Computed values

(101) surface of α-cristobalite SiO$_2$ with 4.9 Q³ silanols/nm², band of the O-H stretch of weakly hydrogen-bonded OH bonded to Si (the lower in wavenumber of 2 such; one mode per cell) at the reacting site before the step O-H* + Ir(EtCp)(cod) → O-Ir(cod)* + EtCpH (cod = 1,5-cyclooctadiene), 1.6 nm² cell | r2SCAN+rVV10 (remark: not checked against measurements) | integrated IR absorption intensity per cell, polarised along the surface normal 18 km/mol
H-terminated Si(110) (one H per surface Si atom), band of the rock of CH3 bonded to Si (the 3rd highest in wavenumber of 3 such; one mode per cell) at the reacting site after the step Si-H* + SiMe3(NMe2) → Si-SiMe3* + HNMe2, 1.3 nm² cell | GGA-PBEsol (remark: not checked against measurements; the product may have lower forms; rough, from few k-points) | infrared band strength per cell, summed over the two in-plane axes 1.1 km/mol
aminated m-HfO$_2$(001) (bridging NH$_2$: 3.8 nm⁻², bridging OH: 3.8 nm⁻²), band of the symmetric Si-C stretch of CH3 bonded to Si (one mode per cell) at the reacting site after the step N-H* + SiMe3(NMe2) → N-SiMe3* + HNMe2, 1.1 nm² cell | rev-vdW-DF2 (remark: not checked against measurements; the product may have lower forms) | integrated IR absorption intensity per cell, polarised along the surface normal 0.0 km/mol
pristine Ru(0001), band of the W-F stretch of F bonded to Ru and W (the higher in wavenumber of 2 such; one mode per cell) at the reacting site before the step WF5* → WF4* + F* (earlier: WF6 dissociates at its bond to F), 1.0 nm² cell | r2SCAN+rVV10 (remark: not checked against measurements) | integrated IR absorption intensity per cell, polarised along the surface normal 0.1 km/mol
NH$_2$/NH-terminated β-Si$_3$N$_4$(0001) (6.0 NH$_2$ nm⁻², 6.0 NH nm⁻²), band of the bend of NH bonded to two Si (the higher in wavenumber of 2 such; one mode per cell) at the reacting site before the step N-H* + N-Hf(NH2)3* → (N)2Hf(NH2)2* + NH3 (earlier: HfCl4 binds at N-H and loses Cl as HCl, then NH3 replaces the grafted group's Cl with NH2, releasing HCl (three times)), 1.5 nm² cell | GGA-PBEsol (remark: not checked against measurements) | integrated IR absorption intensity per cell, polarised along the surface normal 0.1 km/mol